| Compound | Case | Functional | Remark | TS bond distance of the cleaving N–N bond [Å] | Magnitude of the imaginary vibrational wavenumber at the saddle point, slab kept rigid [cm^-1] | Q_ads^TS (Bader, net) [e] | ZPE difference between transition state and initial state [eV] |
|---|---|---|---|---|---|---|---|
| *NHN → *NH + *N over Rh(100) | - | rev-vdW-DF2 | - | 1.96 | 473 | -0.87 | -0.07 |
| splitting of surface-bound N2H4 into 2 surface-bound NH2 fragments on the (321) face of molybdenum already carrying 12.6 NH per square nanometer | supercell area of 1.11 nm² | rev-vdW-DF2 | the barrier may be too high, as the path starts above the reactants' lowest state | 1.76 | 545 | -0.18 | -0.05 |